Calculations on WP2 on AlGaN2(0001) with r2SCAN with HSE06 band edges (remark: this method failed its lab check) yield a Schottky barrier Φn of 1.58 eV and a Schottky barrier Φp of 2.60 eV.